{"formula": "Cs2Tl2PtO6", "sg": "C2/m, monoclinic", "xc": "DFT (r2SCAN)", "volume [Å³ per atom]": 18.3}
{"formula": "SrRhPuO6", "sg": "P-31c, trigonal", "xc": "DFT (r2SCAN)", "net moment [μB per atom]": 0.00}
{"formula": "ZrNiCuIn", "sg": "F-43m, cubic", "xc": "DFT (r2SCAN)", "plasma frequency [eV]": 3.49, "rms Fermi velocity [×10⁵ m/s]": 4.40, "resistivity times mean free path [×10⁻¹⁶ Ω m²]": 18.2}
{"formula": "HfZr4O", "sg": "C2/c, monoclinic", "xc": "DFT (r2SCAN)", "volume [Å³ per atom]": 19.7}
{"formula": "LiUPuSe4", "sg": "Imma, orthorhombic", "xc": "r2SCAN+rVV10", "sizes of spin moments (with spin-orbit coupling, U) [μB]": 1.95, "sizes of spin moments (with spin-orbit coupling, Pu) [μB]": 4.57, "net spin moment (with spin-orbit coupling) [μB per formula unit]": 6.76}
{"formula": "La2IrPdGe4", "sg": "Amm2, orthorhombic", "xc": "DFT (r2SCAN)", "energy of formation [eV per atom]": -0.89}
{"formula": "Ti5Si2Te", "sg": "I4/mcm, tetragonal", "xc": "DFT (r2SCAN)", "absorption of a small sphere in water (400 to 700 nm) [μm²/μm³]": 16, "absorption of a small sphere in water (700 to 1350 nm) [μm²/μm³]": 5.6}
{"formula": "HfTiMnIr", "sg": "F-43m", "xc": "DFT (r2SCAN)", "states at Fermi level with spin-orbit coupling [per eV per atom]": 0.16, "cohesive energy with spin-orbit coupling [eV/atom]": 5.69}
{"formula": "Ca2Y3NpN6", "sg": "C2/m", "xc": "hybrid DFT (HSE06)", "computed band gap [eV]": 1.70}
{"formula": "NbFeB4", "sg": "Pbam, orthorhombic", "xc": "DFT (r2SCAN)", "largest spin moment within a sphere [μB]": 0.98, "best other order less best altermagnet [meV per magnetic atom]": -15}
{"formula": "TiCuGa", "sg": "P63/mmc, hexagonal", "xc": "DFT (r2SCAN)", "Curie Weiss temperature [K]": 111}
{"formula": "V6AuGe", "sg": "Pm-3, cubic", "xc": "DFT (r2SCAN)", "states at the Fermi level per eV per atom of its element (V 3d)": 1.27, "states at the Fermi level per eV per atom of its element (Au 5d)": 0.23, "states at the Fermi level per eV per atom of its element (Ge 4s)": 0.016, "states at the Fermi level per eV per atom of its element (Ge 4p)": 0.22}
{"formula": "SrCu2Sb2O4Se2", "sg": "I4/mmm", "xc": "r2SCAN+rVV10", "resistivity times mean free path along worst axis [×10⁻¹⁶ Ω m²]": 549}
{"formula": "Ba4Al3Si5", "sg": "P-6m2, hexagonal", "xc": "DFT (r2SCAN)", "shear modulus [GPa]": 37.6, "Young's modulus [GPa]": 90.6, "Poisson ratio": 0.21, "density [g/cm³]": 3.91, "hydrostatic bulk modulus [GPa]": 50.6, "universal anisotropy index": 0.05}
{"formula": "Tl2CuHgI6", "sg": "C2/m", "xc": "r2SCAN+rVV10 shifted to the HSE06 gap", "computed onset above band gap [eV]": 0.14, "onset of direct absorption at 10 per μm [eV]": 1.27, "direct absorption at 589 nm [per μm]": 16, "efficiency of an ideal solar cell 0.5 μm thick by direct absorption [%]": 24.7}
{"formula": "Ca2RhZn6", "sg": "P-3m1, trigonal", "xc": "DFT (r2SCAN)", "absorption of a small sphere in water (400 to 700 nm) [μm²/μm³]": 18, "absorption of a small sphere in water (700 to 1350 nm) [μm²/μm³]": 3.7}